{"compound": "CaTi2O5", "space_group": "P21", "method": "HSE06 hybrid DFT", "ΔHf [eV/atom]": -3.20}
{"compound": "SrZn2N2", "space_group": "P-3m1", "system": "elements: metals", "method": "HSE06 hybrid DFT", "ΔE for the lowest-energy site swap of two unlike atoms [eV]": 3.43}